Calculated properties

formula; symmetry; method; net magnetic moment [μB per atom]
Ti2NbMo; Fm-3m; r²SCAN; 0.00